PBE+D3(BJ) predicts that a two-dimensional crystal of Ga1 Te1 (under an in-plane biaxial strain of +1.5%) has an ionisation energy of 5.3 eV.
DFT (PBEsol) gives a sheet of HfZrS2Se2 (-1.5% biaxial strain in its plane) an ionisation energy of 5.7 eV.
SCAN predicts that a sheet of MoSTe (remark: doubtful) has an ionisation energy of 4.6 eV.
DFT (r2SCAN) predicts that a two-dimensional crystal of Bi2 In1 Sb1 Te6 (remark: doubtful) has an ionisation energy of 5.4 eV.
hybrid DFT (HSE06) predicts that a two-dimensional crystal of Sb1 Sc1 Se1 Te2 (under an in-plane biaxial strain of +1%) (remark: doubtful) has an ionisation energy of 5.6 eV.
DFT (LDA) predicts that a two-dimensional crystal of ordered InSe0.5S0.5 (remark: doubtful) has an ionisation energy of 6.5 eV.
PBE0@PBE predicts that a two-dimensional crystal of As1 Bi1 Se1 Te2 has an ionisation energy of 5.6 eV.
DFT (LDA) predicts that a sheet of BiInBr6 (+1.2% biaxial strain in its plane) has an ionisation energy of 7.0 eV.
hybrid DFT (HSE06) predicts that a sheet of MoSSe (remark: doubtful) has an ionisation energy of 5.7 eV.
DFT (PBEsol) predicts that a two-dimensional crystal of S1 Se1 W1 (under an in-plane biaxial strain of -1.6%) (remark: doubtful) has an ionisation energy of 5.7 eV.
DFT (PBE) predicts that a two-dimensional crystal of Bi1 Sb1 Se1 Te2 (under an in-plane biaxial strain of +3%) (remark: doubtful) has an ionisation energy of 5.5 eV.
DFT (r2SCAN) gives a sheet of W2Se3Te (+0.75% uniaxial strain in its plane, at right angles to a shortest lattice vector) (remark: doubtful) an ionisation energy of 5.4 eV.